Task: estimate the a collision-limit estimate on CCSD(T)//PBE0-D3(BJ) result for the gas-phase reaction ReEt(CO)5 → ReEt(CO)4 + CO (remark: not checked against measurements).
Answer: common logarithm of an upper bound on the high-pressure-limit rate constant in s⁻¹ at 200 °C 4.8, common logarithm of an upper bound on the high-pressure-limit rate constant in s⁻¹ at 300 °C 7.0 and common logarithm of an upper bound on the high-pressure-limit rate constant in s⁻¹ at 400 °C 8.5

Task: estimate the a collision-limit estimate on ωB97M-V//PBE0-D3(BJ) result for the gas-phase reaction ScCl2(SH) → ScCl2 + SH (remark: not checked against measurements).
Answer: common logarithm of an upper bound on the high-pressure-limit rate constant in s⁻¹ at 200 °C -23.9, common logarithm of an upper bound on the high-pressure-limit rate constant in s⁻¹ at 300 °C -16.7 and common logarithm of an upper bound on the high-pressure-limit rate constant in s⁻¹ at 400 °C -11.7

Task: estimate the a collision-limit estimate on CCSD(T)//PBE0-D3(BJ) result for the gas-phase reaction HfCl2(OH)2 → HfCl2(OH) + OH (remark: not checked against measurements).
Answer: common logarithm of an upper bound on the high-pressure-limit rate constant in s⁻¹ at 200 °C -44.0, common logarithm of an upper bound on the high-pressure-limit rate constant in s⁻¹ at 300 °C -33.3 and common logarithm of an upper bound on the high-pressure-limit rate constant in s⁻¹ at 400 °C -25.8

Q: What does a collision-limit estimate on ωB97M-V//PBE0-D3(BJ) give for the gas-phase reaction CuCl(C2Me2) → CuCl + butyne (C2Me2: 2-butyne, butyne: 2-butyne) (remark: not checked against measurements; unsure, as CCSD(T) disagrees)?
A: The common logarithm of an upper bound on the high-pressure-limit rate constant in s⁻¹ at 200 °C is -0.5, the common logarithm of an upper bound on the high-pressure-limit rate constant in s⁻¹ at 300 °C is 2.6 and the common logarithm of an upper bound on the high-pressure-limit rate constant in s⁻¹ at 400 °C is 4.7.

Task: estimate the a collision-limit estimate on ωB97M(2)//PBE0-D3(BJ) result for the gas-phase reaction Ti(NMe2)3(dmae) → Ti(NMe2)3 + dmae (dmae: 2-dimethylaminoethoxo) (remark: not checked against measurements).
Answer: common logarithm of an upper bound on the high-pressure-limit rate constant in s⁻¹ at 200 °C -29.1, common logarithm of an upper bound on the high-pressure-limit rate constant in s⁻¹ at 300 °C -20.3 and common logarithm of an upper bound on the high-pressure-limit rate constant in s⁻¹ at 400 °C -14.2

Q: What does a collision-limit estimate on CCSD(T)//PBE0-D3(BJ) give for the gas-phase reaction [Sr(OMe)2]2 → 2 Sr(OMe)2 (remark: not checked against measurements)?
A: The common logarithm of an upper bound on the high-pressure-limit rate constant in s⁻¹ at 200 °C is -8.2, the common logarithm of an upper bound on the high-pressure-limit rate constant in s⁻¹ at 300 °C is -3.3 and the common logarithm of an upper bound on the high-pressure-limit rate constant in s⁻¹ at 400 °C is 0.1.

Task: estimate the a collision-limit estimate on r2SCAN-D4//PBE0-D3(BJ) result for the gas-phase reaction GeCl3(NEtMe) → GeCl3 + NEtMe (remark: not checked against measurements).
Answer: common logarithm of an upper bound on the high-pressure-limit rate constant in s⁻¹ at 200 °C -9.5, common logarithm of an upper bound on the high-pressure-limit rate constant in s⁻¹ at 300 °C -4.4 and common logarithm of an upper bound on the high-pressure-limit rate constant in s⁻¹ at 400 °C -0.8

Q: What does a collision-limit estimate on ωB97M(2)//PBE0-D3(BJ) give for the gas-phase reaction Sn(tfac)2 → Sn(tfac) + tfac (tfac: trifluoroacetylacetonato) (remark: not checked against measurements)?
A: The common logarithm of an upper bound on the high-pressure-limit rate constant in s⁻¹ at 200 °C is -20.1, the common logarithm of an upper bound on the high-pressure-limit rate constant in s⁻¹ at 300 °C is -12.8 and the common logarithm of an upper bound on the high-pressure-limit rate constant in s⁻¹ at 400 °C is -7.7.

Q: What does a collision-limit estimate on ωB97M-V//PBE0-D3(BJ) give for the gas-phase reaction InCl2(OH) → InCl(OH) + Cl (remark: not checked against measurements)?
A: The common logarithm of an upper bound on the high-pressure-limit rate constant in s⁻¹ at 200 °C is -23.6, the common logarithm of an upper bound on the high-pressure-limit rate constant in s⁻¹ at 300 °C is -16.6 and the common logarithm of an upper bound on the high-pressure-limit rate constant in s⁻¹ at 400 °C is -11.6.

Task: estimate the a collision-limit estimate on ωB97M-V//PBE0-D3(BJ) result for the gas-phase reaction AlMe2(OtBu) → AlMe2 + OtBu (remark: not checked against measurements).
Answer: common logarithm of an upper bound on the high-pressure-limit rate constant in s⁻¹ at 200 °C -36.1, common logarithm of an upper bound on the high-pressure-limit rate constant in s⁻¹ at 300 °C -26.4 and common logarithm of an upper bound on the high-pressure-limit rate constant in s⁻¹ at 400 °C -19.6

Q: What does a collision-limit estimate on CCSD(T)//PBE0-D3(BJ) give for the gas-phase reaction Fe(C2H4)(CO)4 → Fe(C2H4)(CO)3 + CO (remark: not checked against measurements; a ground state's spin is unsure; a large T1 diagnostic)?
A: The common logarithm of an upper bound on the high-pressure-limit rate constant in s⁻¹ at 200 °C is 1.1, the common logarithm of an upper bound on the high-pressure-limit rate constant in s⁻¹ at 300 °C is 4.4 and the common logarithm of an upper bound on the high-pressure-limit rate constant in s⁻¹ at 400 °C is 6.7.

Q: What does a collision-limit estimate on ωB97M-V//PBE0-D3(BJ) give for the gas-phase reaction Zn(NEt2)2 → Zn(NEt2) + NEt2 (remark: not checked against measurements)?
A: The common logarithm of an upper bound on the high-pressure-limit rate constant in s⁻¹ at 200 °C is -13.2, the common logarithm of an upper bound on the high-pressure-limit rate constant in s⁻¹ at 300 °C is -7.3 and the common logarithm of an upper bound on the high-pressure-limit rate constant in s⁻¹ at 400 °C is -3.1.

Q: What does a collision-limit estimate on PBE0-D3(BJ) give for the gas-phase reaction AuMe(CO) → AuMe + CO (remark: not checked against measurements)?
A: The common logarithm of an upper bound on the high-pressure-limit rate constant in s⁻¹ at 200 °C is 0.9, the common logarithm of an upper bound on the high-pressure-limit rate constant in s⁻¹ at 300 °C is 3.8 and the common logarithm of an upper bound on the high-pressure-limit rate constant in s⁻¹ at 400 °C is 5.8.

Task: estimate the a collision-limit estimate on ωB97M-V//PBE0-D3(BJ) result for the gas-phase reaction AlF(OH)2 → Al(OH)2 + F (remark: not checked against measurements).
Answer: common logarithm of an upper bound on the high-pressure-limit rate constant in s⁻¹ at 200 °C -55.6, common logarithm of an upper bound on the high-pressure-limit rate constant in s⁻¹ at 300 °C -42.9 and common logarithm of an upper bound on the high-pressure-limit rate constant in s⁻¹ at 400 °C -34.1

Task: estimate the a collision-limit estimate on PBE0-D3(BJ) result for the gas-phase reaction TaFCl4 → TaCl4 + F (remark: not checked against measurements).
Answer: common logarithm of an upper bound on the high-pressure-limit rate constant in s⁻¹ at 200 °C -38.1, common logarithm of an upper bound on the high-pressure-limit rate constant in s⁻¹ at 300 °C -28.5 and common logarithm of an upper bound on the high-pressure-limit rate constant in s⁻¹ at 400 °C -21.7

Q: What does a collision-limit estimate on ωB97M-V//PBE0-D3(BJ) give for the gas-phase reaction GeCl3(SMe) → GeCl3 + SMe (remark: not checked against measurements)?
A: The common logarithm of an upper bound on the high-pressure-limit rate constant in s⁻¹ at 200 °C is -13.5, the common logarithm of an upper bound on the high-pressure-limit rate constant in s⁻¹ at 300 °C is -7.9 and the common logarithm of an upper bound on the high-pressure-limit rate constant in s⁻¹ at 400 °C is -4.0.